Calculated properties

1. rutile TiO2, Os dopant on a Ti site (Os_{Ti}), net spin 2 μB at charge 0 and 1 μB at charge -1: DD-r2SCAN (remark: the carrier changes its orbital on the way; depends on the cell's size; from an extrapolated curve; such barriers missed their lab check, and real ones can be far lower) height of the crossing point above the initial-state minimum in the configuration coordinate diagram, electron capture at q = 0 0.00 eV
2. additional silver atom in the amorphous LaAlO3 matrix, charge +1, Fermi level at mid-gap, mean over cells' lowest sites: r2SCAN (remark: not checked against measurements; a learned potential made the glass) dissolution energy relative to bulk Ag 1.35 eV, E_sol vs. isolated Ag atom -1.52 eV